Calculated properties

According to DFT (r2SCAN), Ta<sub>4</sub>SiSe<sub>8</sub> (space group F-43m, No. 216) has a wavelength of the reflectance dip of 390 nm and a R<sub>min</sub> at the reflectivity dip of 25 %.

According to r2SCAN+rVV10, InBr<sub>2</sub>Cl (space group C2, No. 5) has an effective mass of holes in the [101] direction of 0.72 mₑ, an effective hole mass parallel to b of 3.2 mₑ and an effective mass of holes in the [10−1] direction of 8.0 mₑ.

According to DFT (r2SCAN), Sc2Ni21B6 (space group Fm-3m) has a relative change in magnetic moment per unit volumetric strain, (dM/M)/(dV/V) of 5.89 and a hydrostatic bulk modulus of 230 GPa.

At the r2SCAN+rVV10 level, Tl<sub>5</sub>Se<sub>2</sub>Cl (space group P4/ncc, No. 130) shows a compression modulus of 26 GPa.

At the DFT (r2SCAN) level, the 193Ir Mössbauer spectrum of La2NiIr3 (space group R-3m) shows an Ir Mössbauer isomer shift with respect to iridium metal of 1.16 mm/s.

At the DFT (r2SCAN) level, Hg<sub>3</sub>AsS<sub>4</sub>Cl (space group P6<sub>3</sub>mc, No. 186) shows a formation energy per atom of -0.33 eV/atom.

At the r2SCAN+rVV10 level, Na3CuSnSe4 (space group P21/c) shows a ΔE(VB1–VB2) of 0.00 eV.

According to r2SCAN+rVV10, VOF<sub>3</sub> (space group P2<sub>1</sub>/c, No. 14) has a m<sub>h</sub> at 12° to the (001) plane normal of 8.0 mₑ, a hole effective mass at 12° from the a axis of 15 mₑ and an effective hole mass parallel to b of 20 mₑ.

At the r2SCAN+rVV10 level, HgGaBr (space group P3m1, No. 156) shows a mean Hg Bader volume of 31.6 Å3, a mean Ga Bader volume of 20.1 Å3 and a mean Br Bader volume of 33.1 Å3.

At the r2SCAN+U shifted to the HSE06 gap level, Na<sub>2</sub>CoU<sub>2</sub>(C<sub>2</sub>O<sub>4</sub>)<sub>6</sub>·4H<sub>2</sub>O (space group P-1, No. 2) shows a long-wavelength index of refraction of 1.67, a high-frequency dielectric constant of 2.80, a real refractive index (589 nm) of 1.70, a double refraction at long wavelengths of 0.075, a Δn at 589 nm of 0.084 and a constringence of 34.

At the DFT (r2SCAN) level, MnAgAuGa (space group P-4m2, No. 115) shows a mass density of 10.9 g/cc.

According to r2SCAN+U, Ba<sub>2</sub>Cu(PO<sub>4</sub>)<sub>2</sub> (space group C2/m, No. 12) has a magnetic moment of 0.00 μB per atom.